DFT results

Calculations on the (10-10) face of Cu2AuY3Mg3 [P-62m, No. 189] (6.4 Å film) with r²SCAN yield a mean distance to the nearest neighbour of 2.767 Å, a distance between the film's outermost nuclei of 4.961 Å and a shortest distance between two atoms of 2.691 Å.
Calculations on PdNi2CoZr2Ge3 [Amm2, No. 38] with rSCAN yield a density of states within about 0.4 eV of the Fermi level of 0.629 states/eV per atom.
With vdW-DF-cx, we obtain for TiHf2Se6 [P-31m, No. 162] (remark: doubtful: it includes the strain energy of another functional's geometry) a formation energy of -1.3 eV/atom.
With HSE, we obtain for Sr4Pd4Au4As4BiSb3 [I4mm] a formation energy of -0.7 eV/atom.
Calculations on a neutral vacant aluminum site (Va_Al) (next to 8 Al and 4 Ta) in Al5CuTa2 [P4/mmm, No. 123] (32-atom cell) with r2SCAN+SOC yield a density of states within about 0.4 eV of the Fermi level of 0.654 states/eV per atom.
Calculations on a copper-for-gold substitution (Cu_Au) (next to 7 Al) in Al6Au3Co [P3m1, No. 156] (1 in 12) with HSE yield a density of states within about 0.4 eV of the Fermi level of 0.171 states/eV per atom.
Calculations on the (110) face of NiTeO4 [Imma, No. 74] (6.4 Å film) with HSE (remark: not the ground state) yield a largest spin moment on one atom of 1.002 μB.
Calculations on the (110) face of Zn2ZrSc [P4/mmm, No. 123] (11.5 Å film) with SCAN+rVV10 yield a density of states within about 0.2 eV of the Fermi level of 0.784 states/eV per atom.
With LAK, we obtain for a neutral vacant aluminum site (Va_Al) (site 3 of 3) in Al3Ga3PSb5 [Pmm2, No. 25] (24-atom cell) a computed widest gap near the Fermi level of 0.430 eV and a computed gap between filled and empty levels of 0.000 eV.
With r²SCAN, we obtain for CrMo [Pm-3m, No. 221] a formation energy of 0.2 eV/atom.
With HSE03, we obtain for B2 RuSi a density of states within about 0.4 eV of the Fermi level of 0.125 states/eV per atom.
Calculations on Zr2Sn4S5ClSe6 [Pm] (close pair) with DFT-LDA yield an interaction energy of the pair (negative for attraction) of 0.207 eV.
With SevenNet-0 (machine-learned potential), we obtain for a neutral Ni vacancy (site 4 of 4) in TiMoNi4Si9 [Cm] (45-atom cell, from the pure elements) a formation energy of 1.6 eV.
With SG4, we obtain for a palladium-for-zinc substitution (Pd_Zn) in V2ZnO6 [C2, No. 5] (1 in 4) (remark: doubtful: it includes the strain energy of another functional's geometry) a substitution energy of 2.3 eV.
Calculations on a niobium-for-titanium substitution (Nb_Ti) in Fe3TiC [Pm-3m, No. 221] (1 in 8) with GGA-PBEsol yield a substitution energy of 0.6 eV.
With MACE-MPA-0 (machine-learned potential), we obtain for a platinum-for-iridium substitution (Pt_Ir) in IrLa2Ca2 [P2/m, No. 10] (1 in 6) a substitution energy of -0.7 eV.